Simulation summary

Compound & System & Functional & Remark & Result \\
\hline
[Fe(H$_{2}$O)$_{6}$]³⁺ + C$_{2}$H$_{3}$N$_{3}$ ⇌ [Fe(C$_{2}$H$_{3}$N$_{3}$)(H$_{2}$O)$_{5}$]³⁺ + H$_{2}$O in water & ligand, in any protonation state: 1,2,3-triazole & r2SCAN-D4/SMD//B3LYP-D4 with 12 explicit outer waters & the same calculation in ωB97M-V/SMD missed its lab check; the method's mean absolute error on like measurements is 1.9 log units & log10 of the binding constant at 25 °C -1.7 \\
gas-phase electron-impact dissociative ionization GaH$_{3}$(NH$_{3}$) + e⁻ → NH$_{3}$⁺ + GaH$_{3}$ + 2e⁻ & - & PBE0-D3(BJ)//ωB97X-D3(BJ) & not checked against measurements & thermochemical threshold energy at 0 K 10.86 eV \\